Computed values

| formula | system | theory | remark | result |
|---|---|---|---|---|
| the reaction AlF2* → AlF* + F* on Al/Ir-terminated IrAl(110) | - | RPBE//rev-vdW-DF2 | this method puts whole depositions too far uphill | ΔrE for separately adsorbed species 0.74 eV |
| reaction Co(acac)* + H* → Co* + Hacac* on Si-terminated CoSi2(111) | Hacac: acetylacetone (enol), acac: acetylacetonate | optB88-vdW//rev-vdW-DF2 | this method puts whole depositions too far uphill | ΔrE for separately adsorbed species 0.41 eV |
| reaction Ru(acac)* → Ru* + acac* on Ru(10-11) | acac: acetylacetonate | RPBE//rev-vdW-DF2 | this method puts whole depositions too far uphill; close to its periodic image, so may depend on the cell's size | ΔrE for separately adsorbed species -0.08 eV |
| dissociation of adsorbed SiH3F into adsorbed SiH3 and F on Mo(321) | - | optB88-vdW//rev-vdW-DF2 | not checked against measurements | ΔrE for separately adsorbed species -0.95 eV |
| reaction Hf(N(CH3)2)2(NH)* → Hf(HN(CH3)2)(N(CH3)2)N* on Hf/N-terminated HfN(100) | - | RPBE//rev-vdW-DF2 | this method puts whole depositions too far uphill; the program warned about an electronic state | ΔrE for separately adsorbed species 0.64 eV |
| dissociation of adsorbed WO2Br2 into adsorbed WO2Br and Br on W(110) | - | RPBE//rev-vdW-DF2 | this method puts whole depositions too far uphill; a bond is so stretched that an adsorbate may be little more than its pieces | ΔrE for separately adsorbed species -0.35 eV |
| amorphous Al2O3 surface bearing 7.2 OH groups per nm² | reaction [C4H12NSi]* + Ru(tmm)(CO)3 → [C4H12NSi]Ru(tmm)(CO)2* + CO (Ru(tmm)(CO)3 = tricarbonyl(trimethylenemethane)ruthenium) at a full inhibitor layer of bis(dimethylamino)dimethylsilane (bound by SiMe2(NMe2)2 + H* → SiC4H12N* + C2H7N; 1.8 per nm²), 1.11 nm² cell | rev-vdW-DF2//r²SCAN+rVV10 | not checked against measurements; one patch of a glass that a learned potential made; the slab has a lower form | energy change of reaction from isolated reactants to adsorbed products 1.02 eV; E(separated products) − E(separated reactants) 1.01 eV |
| CH3N* → CH2N* + H* on the Al-terminated RuAl(100) surface | - | optB88-vdW//rev-vdW-DF2 | not checked against measurements | ΔrE for separately adsorbed species 0.21 eV |
| surface reaction CH2NCH2_ads → CH2NCH_ads + H_ads on CoAl(110), Al/Co termination | - | rev-vdW-DF2 | not checked against measurements | ΔrE for separately adsorbed species -0.22 eV |
| elementary step SiH2N(CH3)2* + * → N(CH3)2* + SiH2* on tetragonal MoSi2(112) with Si termination | - | RPBE//rev-vdW-DF2 | not checked against measurements | ΔrE for separately adsorbed species -0.16 eV |
| fluorine-passivated Si(100)-2×1 surface with one fluorine atom on each dimer atom | etch step (*Ge)(*Si)(*SiF)SiF + F2(g) → (*Ge)(*SiF)SiF2 + *SiF (F2 breaking the Si-Si back bond; Ge in place of one of the site's Si neighbours), 1.18 nm² cell | RPBE//r²SCAN+rVV10 | not checked against measurements | E(product) − E(separated reactants) -6.17 eV |
| Zn(C2H5)(acac)* → Zn(C2H5)* + acac* on Ir(111) | acac: acetylacetonate | RPBE//rev-vdW-DF2 | this method puts whole depositions too far uphill | ΔrE for separately adsorbed species -0.30 eV |
| reaction Ti(N(CH3)2)2Cl2* + H* → Ti(N(CH3)2)Cl2* + HN(CH3)2* on Si-terminated C54-TiSi2(111) | - | rev-vdW-DF2 | this method puts whole depositions too far uphill | ΔrE for separately adsorbed species 0.19 eV |
| methyl-functionalized amorphous SiO2 (model of SiOCH) with 2.8 Si-CH3/nm² and 1.4 OH/nm² | reaction O-H* + Ru(EtCp)2 → O-Ru(EtCp)* + EtCpH (Ru(EtCp)2 = bis(ethylcyclopentadienyl)ruthenium) at a full inhibitor layer of benzoic acid (bound by PhCOOH + OH* → C7H5O2* + H2O; 0.7 per nm²), 1.45 nm² cell | optB88-vdW//r²SCAN+rVV10 | not checked against measurements; one patch of a glass that a learned potential made; the slab may have a lower form | energy change of reaction from isolated reactants to adsorbed products 0.52 eV |
| loss of Cl from Al(CH3CH(CH2)CH3)Cl* forming Al(CH3CH(CH2)CH3)* and Cl* over Al3Ta(110) (Al-terminated) | - | RPBE//rev-vdW-DF2 | this method puts whole depositions too far uphill | ΔrE for separately adsorbed species 0.37 eV |
| reaction CuCl* + Zn* → ZnCl* + Cu* on Cu(111) | - | optB88-vdW//rev-vdW-DF2 | this method puts whole depositions too far uphill | ΔrE for separately adsorbed species -0.10 eV |